First-principles data

| compound | symmetry | method | result |
|---|---|---|---|
| SrMo2O2(P2O7)2 | P21/c | r2SCAN+U shifted to the HSE06 gap | long-wavelength refractive index 1.83; electronic contribution to the dielectric constant 3.34; refractive index n (λ = 589 nm) 1.87; birefringence in the long-wavelength limit 0.133; birefringence value (Δn) at λ = 589 nm 0.152; Abbe number (νd) 25 |
| C16H22Br2N2 | P-1 | r2SCAN+rVV10 | effective mass of holes in a direction inclined at 14° to [01−1] 2.3 mₑ; effective mass of holes in a direction inclined at 19° to [011] 11 mₑ; hole mass 10° off the bc-plane normal 20 mₑ |
| Ni2Si3 | P63/mmc, No. 194 | r2SCAN meta-GGA | ħω_p 6.37 eV; √⟨v_F²⟩ 8.60 ×10⁵ m/s; product of resistivity and mean free path 10.7 ×10⁻¹⁶ Ω m²; minimum unscreened plasma frequency 5.09 eV; largest intraband plasma frequency 6.92 eV; resistivity–mean free path product along the best axis 9.18 ×10⁻¹⁶ Ω m² |
| Mo6HfTl8O24 | C2/m, No. 12 | r2SCAN meta-GGA | cell volume per atom 18 Å³/atom |
| ZnRhSc4 | F-43m, No. 216 | r2SCAN meta-GGA | electric field gradient (EFG) Vzz at rhodium nuclei 7.06 ×10²¹ V/m²; asymmetry parameter of the electric field gradient at Rh 0.00; electric field gradient (EFG) Vzz at zinc nuclei 1.22 ×10²¹ V/m²; asymmetry parameter of the electric field gradient at Zn 0.00; absolute value of the nuclear quadrupole coupling constant of zinc 3.60 MHz; maximum zinc nuclear quadrupole resonance (NQR) frequency 1.08 MHz |
| Li2AgAuI4 | I-42m | r2SCAN+rVV10 | valence-band hole effective mass within the ab plane 0.96 mₑ; hole effective mass along the c axis 1.5 mₑ |
| TiCu2Se3 | P21/m, No. 11 | r2SCAN+rVV10 | electron mass parallel to the b-axis 0.32 mₑ; electron effective mass me* at 3° from c 2.1 mₑ; electron effective mass at 3° from the normal to the bc plane 5.3 mₑ |
| VNa3OS3 | Cmc21, No. 36 | r2SCAN meta-GGA | hole effective mass along the a axis 3.2 mₑ; effective hole mass parallel to b 5.1 mₑ; hole effective mass along the c axis 6.6 mₑ |